First-principles data

We ran a mean-field microkinetic model on rev-vdW-DF2 (worse than guessing on published processes) on thermal ALD of Mo on Mo(110) using MoF₅ and (CH₃)₂NNH₂ (doses: 10 Pa for 2 s then 100 Pa for 10 s, with 5 s purges) (remark: this model missed its lab check; no growth of Mo; that may be false, as this functional puts deposition too far uphill) and found that its net Mo growth per cycle (200 °C) is 0.00 atoms/nm², its net Mo growth per cycle (300 °C) is 0.00 atoms/nm² and its net Mo growth per cycle (400 °C) is 0.00 atoms/nm².